alpha-Mg3Sb2, conduction-band electrons by r²SCAN+SOC (remark: The undoped crystal's own electrons and holes change the coefficient by 10 μV/K or more up to 10¹⁸ per cm³ at 600 K and up to 10¹⁹ at 900 K, and the second set's often at heavier doping and lower temperature too. Those values hang on the gap, and on giving electrons and holes the same relaxation time. r2SCAN usually makes a gap too narrow. HSE06 gives these bands a gap of 0.48 eV) -> Seebeck coefficient α for a doping density of 1e+18/cm³ at 900 K -210 uV/K, Seebeck coefficient α for a doping density of 1e+19/cm³ at 900 K -382 uV/K, Seebeck coefficient α for a doping density of 1e+20/cm³ at 900 K -263 uV/K, Seebeck coefficient α for a doping density of 1e+21/cm³ at 900 K -101 uV/K
aluminum niobium oxide (AlNbO4) (space group Pbcn, orthorhombic) by r²SCAN (remark: without LO-TO splitting) -> maximum zone-center phonon frequency (no LO-TO splitting) 858 cm-1
strontium magnesium oxide (SrMg2O3) (space group Immm, orthorhombic), conduction-band electrons by r²SCAN+SOC -> Seebeck coefficient α for a doping density of 1e+18/cm³ at room temperature -385 uV/K, Seebeck coefficient α for a doping density of 1e+19/cm³ at room temperature -196 uV/K, Seebeck coefficient α for a doping density of 1e+20/cm³ at room temperature -61 uV/K
titanium nitride (Ti4N3) (space group R-3m, rhombohedral) by r²SCAN -> ħω_p 3.6 eV, root-mean-square Fermi velocity 0.34 ×10⁶ m/s, ω_log 35 meV, coupling-weighted RMS phonon energy 43 meV, λ⟨ω²⟩ 950 meV², λ-weighted median phonon energy 32 meV